According to ωB97M-V//ωB97X-D3(BJ), the gas-phase reaction HN(CH3)2 + Si(NH2)4 → NH3 + Si(NH2)3(N(CH3)2) (second reactant: a molecular model of an amino group; surface modeled: silicon nitride) has an Eckart tunnelling correction κ for the highest-energy TS at 100 °C of 3.5, an Eckart tunnelling correction κ for the highest-energy TS at 200 °C of 2.1, an Eckart tunnelling correction κ for the highest-energy TS at 300 °C of 1.6 and an Eckart tunnelling correction κ for the highest-energy TS at 400 °C of 1.4.
At the ωB97M-V//ωB97X-D3(BJ) level, the homogeneous gas reaction in which PtCl₂(CO) oxidatively adds H₂ to afford PtH₂Cl₂(CO) shows an Eckart tunnelling correction κ for the highest-energy TS at 100 °C of 1, an Eckart tunnelling correction κ for the highest-energy TS at 200 °C of 1, an Eckart tunnelling correction κ for the highest-energy TS at 300 °C of 1 and an Eckart tunnelling correction κ for the highest-energy TS at 400 °C of 1.
At the ωB97M-V//ωB97X-D3(BJ) level, the gas-phase oxidative addition Co(CH2CHCH2)(CO)2 + H2O → CoH(CH2CHCH2)(OH)(CO)2 shows an Eckart tunnelling correction κ for the highest-energy TS at 100 °C of 2, an Eckart tunnelling correction κ for the highest-energy TS at 200 °C of 1.5, an Eckart tunnelling correction κ for the highest-energy TS at 300 °C of 1.3 and an Eckart tunnelling correction κ for the highest-energy TS at 400 °C of 1.2.
At the ωB97M-V//ωB97X-D3(BJ) level, the gas-phase conversion of VOCl₃ to VO(SiH₃)Cl₂ via silylation by SiH₄ with release of HCl shows an Eckart tunnelling correction κ for the highest-energy TS at 100 °C of 1.2, an Eckart tunnelling correction κ for the highest-energy TS at 200 °C of 1.1, an Eckart tunnelling correction κ for the highest-energy TS at 300 °C of 1.1 and an Eckart tunnelling correction κ for the highest-energy TS at 400 °C of 1.1.
According to ωB97M-V//ωB97X-D3(BJ), MoCl₅ + HN(CH₃)₂ → Mo(N(CH₃)₂)Cl₄ + HCl (protonolysis, gas phase) has an Eckart tunnelling correction κ for the highest-energy TS at 100 °C of 1.6, an Eckart tunnelling correction κ for the highest-energy TS at 200 °C of 1.4, an Eckart tunnelling correction κ for the highest-energy TS at 300 °C of 1.2 and an Eckart tunnelling correction κ for the highest-energy TS at 400 °C of 1.2.
At the ωB97M-V//ωB97X-D3(BJ) level, the gas-phase protolysis NbF5 + HCOOH → Nb(HCOO)F4 + HF shows an Eckart tunnelling correction κ for the highest-energy TS at 100 °C of 1, an Eckart tunnelling correction κ for the highest-energy TS at 200 °C of 1, an Eckart tunnelling correction κ for the highest-energy TS at 300 °C of 1 and an Eckart tunnelling correction κ for the highest-energy TS at 400 °C of 1.
According to ωB97M-V//ωB97X-D3(BJ), the gas-phase oxidative addition Ir(MeCp) + CH3OH → IrH(CH3O)(MeCp) has an Eckart tunnelling correction κ at 100 °C for the highest transition state in the singlet channel of 1, an Eckart tunnelling correction κ at 200 °C for the highest transition state in the singlet channel of 1, an Eckart tunnelling correction κ at 300 °C for the highest transition state in the singlet channel of 1 and an Eckart tunnelling correction κ at 400 °C for the highest transition state in the singlet channel of 1.
At the ωB97M-V//ωB97X-D3(BJ) level, the gas-phase conversion of IrCl₃ to Ir(SiH₃)Cl₂ via silylation by SiH₄ with release of HCl shows an Eckart tunnelling correction κ for the highest-energy TS at 100 °C of 1, an Eckart tunnelling correction κ for the highest-energy TS at 200 °C of 1, an Eckart tunnelling correction κ for the highest-energy TS at 300 °C of 1 and an Eckart tunnelling correction κ for the highest-energy TS at 400 °C of 1.